Simulation summary

T-phase (P42/nmc) HfO2 (112) film with 8 layers of metal ions and vacuum on both sides, ε_∥ = +3% (biaxial), both faces clean, (hkl) in the 3.6 × 3.6 × 5.2 Å setting | r2SCAN+rVV10 (remark: not checked against measurements; it may have no barrier to the lower form; only metastable) | cation sublattice layer spacing L1–L2 (L1 at the surface, both faces averaged): 1.335 Å | cation sublattice layer spacing L2–L3 (L1 at the surface, both faces averaged): 1.906 Å | cation sublattice layer spacing L3–L4 (L1 at the surface, both faces averaged): 1.699 Å | cation sublattice layer spacing L4–L5 (L1 at the surface, both faces averaged): 1.747 Å
a free-standing (001) film of 8 cation layers cut from tetragonal (P42/nmc) Hf0.5Zr0.5O2, indexed on a 3.6 × 3.6 × 5.2 Å cell, Hf and Zr in alternate planes, with 2 × (O replaced by 2 F) on each face per 26 Å² cell | r2SCAN+rVV10 (remark: not checked against measurements; it may have no barrier to the lower form; only metastable) | cation interlayer distance d_1,2, counted from the higher-vacuum-level face: 2.787 Å | cation interlayer distance d_2,3, counted from the higher-vacuum-level face: 2.566 Å | cation interlayer distance d_3,4, counted from the higher-vacuum-level face: 2.577 Å | cation interlayer distance d_4,5, counted from the higher-vacuum-level face: 2.580 Å | cation interlayer distance d_5,6, counted from the higher-vacuum-level face: 2.576 Å | cation interlayer distance d_6,7, counted from the higher-vacuum-level face: 2.563 Å